Calculated properties

## NiCu in C2/m
revTPSS results
net magnetic moment μ: 0.12 μB/atom

## CdZn5S6 in P3m1, #156
HSE06@PBE results
theoretical lowest direct bandgap: 2.636 eV

## rock-salt InP
DFT (PBE) results
density of electronic states g(E) within roughly 0.2 eV on either side of the Fermi level: 0.556 states/eV per atom
mean magnitude of the group velocity on the Fermi surface: 7.030 10⁵ m/s
arithmetic mean of the Voigt and Reuss shear moduli: 36.55 GPa
modulus of elasticity (Hill average): 94.28 GPa
ΔE relative to the WZ phase: 240.7 meV atom⁻¹
lab value: InP (F-43m): shear modulus 34 GPa, Young's modulus 89 GPa

## Hf3Ta5N8 in Pmm2, #25
WC results
remark: doubtful: it includes the strain energy of another functional's geometry
formation energy per atom: -1.73 eV atom⁻¹

## NbTi3O8 in C2/m, #12
revPBE results
remark: doubtful
density of electronic states g(E) within roughly 0.4 eV on either side of the Fermi level: 0.368 states/eV per atom

## anhydrite (CaSO4) in Cmcm, #63, -3% biaxial strain in the (010) plane
HSE06@PBE results
theoretical energy band gap: 8.34 eV

## C in Fd-3m, #227, +2% biaxial strain in the (001) plane, other dimensions held
HSE06@PBE results
theoretical energy band gap: 4.64 eV
lab value: unstrained C (diamond, Fd-3m): band gap 5.48 eV (298 K)

## Sr2ZrSnO6 in I4/m, #87, -0.75% biaxial strain in the (001) plane
DFT (PBEsol) results
remark: doubtful
hole effective mass (harmonic mean over directions): 2.519 m₀

## LiAgTaNbO6 in R3
DFT (PBEsol) results
cell length a: 5.335 Å
c-axis lattice parameter: 13.88 Å
mass density: 7.060 g cm⁻³
nearest-neighbor distance averaged over all atoms: 1.978 Å
distance from lithium to the closest atom in its first coordination shell: 2.170 Å
distance from Li to its farthest first-shell neighbor: 2.244 Å

## MgPb2O3 in P4mm, #99
rev-vdW-DF2 results
mass density: 7.361 g cm⁻³
nearest-neighbor distance averaged over all atoms: 2.183 Å
cell length a: 4.008 Å
c-axis lattice parameter: 13.67 Å
⟨d⟩ from the Pb site to its 4 NNs: 2.341 Å

## cubic NaTaO3
SevenNet-0 (machine-learned potential) results
minimum optical phonon frequency ω_min at the Γ point (imaginary modes negative): -32.64 cm^-1

## WN in P63mc, #186, +2% uniaxial strain along [0001], other dimensions held
DFT (PBEsol) results
nearest-neighbor distance averaged over all atoms: 2.167 Å
distance from tungsten to the closest atom in its first coordination shell: 2.158 Å
distance from W to its farthest first-shell neighbor: 2.242 Å

## Pb2CGe in Cm, #8
PET-OMat-S (machine-learned potential) results
formation energy per atom: 0.88 eV atom⁻¹

## YGa4AlN6 in Cm, #8
DFT (PBE) results
m_e*: 0.22 m₀

## HfV2Si3C6 in P31m, #157
DFT (PBE) results
mean atomic volume: 11.7 A^3/atom

## In6Se5S, sheet, -2.4% biaxial strain in its plane
DFT (PBEsol) results
nearest-neighbor distance averaged over all atoms: 2.580 Å
vertical distance between the top and bottom atoms: 5.473 Å
distance from sulfur to the closest atom in its first coordination shell: 2.509 Å
distance from S to its farthest first-shell neighbor: 2.509 Å